Simulation summary

Compound; Symmetry; System; Theory; Remark; Result
CoTiSi; P6̄2m; Fe substitutional on Co (Fe_Co), site fraction 1/9; DFT (PBEsol); -; substitution energy 0.19 eV
Cu₅Si; Cm; neutral missing Cu atom (V_Cu) (site 1 of 5), 36-site supercell, μ_Cu at the Cu-rich limit; MS-B86bl; doubtful: it includes the strain energy of another functional's geometry; E_form 0.78 eV
Pb₄AsI₅; C2/m; -; BLYP; -; harmonic mean of the directional hole effective masses 0.333 mₑ
ordered W₀.₄Mo₀.₆S₁.₂Se₀.₈; Cm; freestanding sheet, 2 monolayers; EV93; -; conduction band minimum below the vacuum level 3.57 eV